First-principles data

HZO [Pc, no. 7], tungsten–magnesium defect pair (W_Hf–Mg_Hf), polar orthorhombic phase, Hf and Zr in alternate (001) planes, charge -1, spin 1/2, about C1 symmetry, nucleus: O with 2 Zr at 2.13 to 2.22 Å, 1 W at 2.15 Å and 1 Mg at 2.16 Å, 2.15 Å from the atom with the most spin; DD-PBE0 on HSE06 geometries (remark: the sign means little, as η is near 1); CQ(¹⁷O) -1.67 MHz
zircon-type hafnium orthosilicate, hafnium-site titanium (Ti_Hf), charge +1, spin 1/2, about C1 symmetry, nucleus: O with 1 Si at 1.65 Å, 1 Ti at 2.08 Å and 1 Hf at 2.32 Å, 2.63 Å from the atom with the most spin; r²SCAN on HSE06 geometries; CQ(¹⁷O) 3.89 MHz; Voronoi atomic spin population ρ 0.028 electrons
HfO2 [Pca21], Al on Hf's site next to N on O's site, charge -1, spin 1/2, on the O site with 3 Hf at a mean 2.10 Å, about C1 symmetry, nucleus: O with 1 Al at 1.99 Å and 2 Hf at 2.01 to 2.12 Å, 2.63 Å from the atom with the most spin; DD-PBE0 on HSE06 geometries (remark: the electron may be partly the host's own; the sign means little, as η is near 1); CQ(¹⁷O) 1.65 MHz
rutile titania [P42/mnm, no. 136], hydrogen–aluminum defect pair (H_i–Al_Ti), charge +1, spin 1/2, about C1 symmetry, nucleus: O with 1 Al at 1.94 Å and 2 Ti at 2.14 to 2.16 Å, with the most spin; r²SCAN on HSE06 geometries; CQ(¹⁷O) -12.2 MHz; Voronoi atomic spin population ρ 0.780 electrons